DFT results

- orthorhombic intermetallic Ti4NbZn3 (Pmmm): r²SCAN stiffness coefficient c44 93.6 GPa, stiffness coefficient c55 54.4 GPa, stiffness coefficient c66 85.6 GPa
- orthorhombic Cs3Ge2Br3Cl4 (Imm2): r²SCAN+rVV10 formation energy from the elements -1.56 eV per atom
- Ba5Ga5Bi (P-6m2): r²SCAN modulus of elasticity in shear 21.7 GPa, Young's modulus E 53.0 GPa, Poisson's ratio 0.22, ρ_calc 5.98 g/cm3, bulk modulus 31.7 GPa, universal anisotropy index (5G_V/GR + KV/KR − 6) 0.10
- orthorhombic potassium zinc oxide K2ZnO2 (Ibam): r²SCAN shifted to the HSE06 gap refractive index in the long-wavelength limit 1.73, clamped-ion dielectric permittivity ε(∞) 2.99, refractive index at a wavelength of 589 nm 1.77, birefringence Δn at long wavelengths 0.064, birefringence (λ = 589 nm) 0.071, Abbe coefficient 27
- rhombohedral intermetallic Ca2Y2Au3 (R-3m): r²SCAN calculated E_gap 0.00 eV
- monoclinic silver bismuth zinc fluoride Ag2BiZnF8 (P2/m): r²SCAN mean local plus induced spin moment per Ag atom 0.50 Bohr magnetons
- triclinic C10H12O8 (P-1): r²SCAN+rVV10 number of 2p electrons per carbon atom in filled states 2.4, C 2p-band center vs. VBM (occupied states) -4.69 eV, number of 1s electrons per hydrogen atom in filled states 0.7, H 1s-band center vs. VBM (occupied states) -4.45 eV, number of 2p electrons per oxygen atom in filled states 4.4, O 2p-band center vs. VBM (occupied states) -3.14 eV
- Y2CuGe4O12 (P-1): r²SCAN stiffness coefficient c24 -18.6 GPa, stiffness coefficient c25 -8.8 GPa, stiffness coefficient c26 -2.5 GPa, stiffness coefficient c34 -24.6 GPa, stiffness coefficient c35 -10.6 GPa, stiffness coefficient c36 -38.2 GPa
- monoclinic titanium antimonide TiSb2 (C2/m): r²SCAN absorptive part ε2 of the interband dielectric function averaged from 800 to 2500 nm 26
- tetragonal lanthanum platinum silver germanide La2Pt3AgGe4 (P-4m2): r²SCAN unscreened plasma energy of the conduction electrons 4.64 eV, lowest unscreened intraband plasma energy over electric-field directions 3.42 eV, energy of the lowest plasmon mode 13.35 eV, −ε′/ε″ (633 nm) 0.07, percentage of solar radiation absorbed by an opaque slab 44 %, luminous transmittance of a 10 nm thick film 35 %
- orthorhombic tungsten boride W3B (Cmcm): r²SCAN average volume of tungsten atoms by Bader partitioning 14.6 Å3, average volume of boron atoms by Bader partitioning 9.3 Å3
- tetragonal intermetallic Cu3Ag (I4/mmm): r²SCAN ε2^inter(0.5 eV) 6.1, ε2^inter(0.75 eV) 1.6, ε2^inter(1 eV) 0.60, ε2^inter(1.25 eV) 0.26, ε2^inter(1.5 eV) 0.14, ε2^inter(2 eV) 5.5
- Np2O3Cl4 (P-1): r²SCAN+rVV10 hole mass 13° off [011] 5.4 m_e, hole mass 14° off [101] 36 m_e
- orthorhombic intermetallic SrCu2In3 (Cmcm): r²SCAN Sr 4d projected DOS at the Fermi level (states/eV per Sr atom) 0.31, Cu 3d projected DOS at the Fermi level (states/eV per Cu atom) 0.060, In 5s projected DOS at the Fermi level (states/eV per In atom) 0.019, In 5p projected DOS at the Fermi level (states/eV per In atom) 0.22
- monoclinic intermetallic MnCu6Zn (C2/m): r²SCAN formation energy from the elements -0.05 eV per atom
- Ti4SiC2 (Cmcm): r²SCAN average volume of titanium atoms by Bader partitioning 9.8 Å3, average volume of silicon atoms by Bader partitioning 22.4 Å3, average volume of carbon atoms by Bader partitioning 13.5 Å3
- tetragonal calcium ruthenium zinc boride CaRu2Zn2B (P4/mmm): r²SCAN average volume of calcium atoms by Bader partitioning 13.6 Å3, average volume of ruthenium atoms by Bader partitioning 18.7 Å3, average volume of zinc atoms by Bader partitioning 17.0 Å3, average volume of boron atoms by Bader partitioning 9.8 Å3
- Ti4Co2Pt3 (P-3m1): r²SCAN ε2^inter(0.5 eV) 59, ε2^inter(0.75 eV) 36, ε2^inter(1 eV) 29, ε2^inter(1.25 eV) 26, ε2^inter(1.5 eV) 24, ε2^inter(2 eV) 23
- MgZn2-type SmOs2: r²SCAN average Sm Bader charge 1.50 e, average Os Bader charge -0.75 e
- monoclinic scandium gallium aluminum oxide ScGaAl2O6 (C2/c): r²SCAN effective mass of electrons 0.49 m_e
- monoclinic NiTeO4 (P2/m): r²SCAN+U+rVV10 stiffness coefficient c11 52.1 GPa, stiffness coefficient c12 36.6 GPa, stiffness coefficient c13 37.7 GPa, stiffness coefficient c22 350 GPa, stiffness coefficient c23 69.3 GPa, stiffness coefficient c33 217 GPa
- monoclinic cerium niobium oxide CeNbO4 (C2/c): r²SCAN+U shifted to the HSE06 gap refractive index nb at 589 nm 2.08, refractive index at 589 nm nearly normal to the bc plane 2.11, refractive index at 589 nm at 6° to the c axis 2.16
- orthorhombic intermetallic FeNi14Rh (Amm2): r²SCAN ρλ along the worst axis 11.1 ×10⁻¹⁶ Ω m², spin polarization of the current 60 %
- triclinic C36H20Fe4O12P2S2 (P-1): r²SCAN+rVV10 volume 12.3 A^3/atom
- rhombohedral NbHSeS (R3m): HSE calculated min. direct gap 2.64 eV, calculated band-gap energy (incl. SOC) 2.05 eV
- trigonal In3SI7 (P3m1): r²SCAN+rVV10 number of 5s electrons per indium atom in filled states 1.0, In 5s-band center vs. VBM (occupied states) -5.57 eV, number of 5p electrons per indium atom in filled states 1.6, number of 3p electrons per sulfur atom in filled states 4.6, S 3p-band center vs. VBM (occupied states) -1.98 eV, number of 5p electrons per iodine atom in filled states 5.2
- rhombohedral barium selenide Ba3Se (R-3m): r²SCAN+rVV10 shortest Ba–Se bond length 3.27 Å, nearest-neighbour Ba–Ba distance 4.57 Å
- monoclinic intermetallic Nb2RuPt6 (C2/m): r²SCAN dip position in the reflection spectrum 600 nm, reflectance at the dip minimum 59 %
- orthorhombic bismuth manganese oxide Bi3MnO6 (Cmc2_1): r²SCAN+U average Bi Bader charge 1.92 e, average Mn Bader charge 1.76 e, average O Bader charge -1.25 e
- tetragonal Cs2SnIBr3 (I4mm): r²SCAN+rVV10 volume 43.7 A^3/atom
- tetragonal mercury gallium aluminum telluride HgGaAlTe4 (I-4): r²SCAN+rVV10 calculated lowest direct energy gap with spin–orbit effects 1.26 eV
- orthorhombic intermetallic MoCr2 (Cmcm): r²SCAN ρλ along the worst axis 28.9 ×10⁻¹⁶ Ω m²